Calculated properties

crystal & case & functional & Ga-C distance (centre to ligand) [Å] & Ga-N distance (centre to ligand) [Å] & intrinsic atomic orbital charge on the central Ga [e] & Bader charge on the central Ga [e] \\
\hline
gaseous GaEt3(NH2Me) & - & PBE0-D3(BJ) & 1.993 & 2.164 & 0.77 & 1.34 \\
gaseous GaEt3(py) & py: pyridine & PBE0-D3(BJ) & 1.992 & 2.154 & 0.76 & 1.35 \\